Task: estimate the rev-vdW-DF2 result for atomic fluorine adsorbed on the Co–Si-terminated (100) surface of CoSi (F at 1.3 at./nm², strongest binding site).
Answer: height of F above the clean surface's top atoms 1.75 Å, distance from F to the nearest Si 1.66 Å and Bader charge of F -0.85 e

Task: estimate the optB88-vdW//rev-vdW-DF2 result for Rh(100) bearing a layer of Rh adatoms (surface cell area 1.16 nm²) (remark: not checked against measurements; lies above a mixture of thinner and denser layers in rev-vdW-DF2).
Answer: mean formation energy per adsorbate (3.4 per nm², against Rh(s)) 0.35 eV, mean formation energy per adsorbate (5.2 per nm², against Rh(s)) 0.33 eV, mean formation energy per adsorbate (6.9 per nm², against Rh(s)) 0.20 eV, mean formation energy per adsorbate (8.6 per nm², against Rh(s)) 0.19 eV, mean formation energy per adsorbate (10.3 per nm², against Rh(s)) 0.13 eV and mean formation energy per adsorbate (12.0 per nm², against Rh(s)) 0.07 eV